DFT results

## hexagonal Co(40-43) surface in P63/mmc, vicinal, unreconstructed, terrace plane: (10-11), terrace termination: short d12, edge termination: 2nd lowest PBEsol energy, min. CN: 6 (Co)
r²SCAN+rVV10 on rescaled PBEsol geometries results
remark: not checked against measurements
work function: 4.66 eV
expt.: Co (phase not stated): work function = 5 eV (clean surface in vacuum)